rev-vdW-DF2 run on S2Te (R-3m) (remark: doubtful: two programs disagree under rev-vdW-DF2) finished: total energy with respect to the C2 structure = 21.96 meV per atom